Computed values

Formula, Symmetry, Case, Method, Total spin magnetic moment of the cell [Bohr magnetons], Maximum spin magnetic moment on a single atom [Bohr magnetons]
monoclinic Na₃InP₂O₈, #12, "Si dopant on a P site, 1-in-8 replacement", r2SCAN, 1, 0.583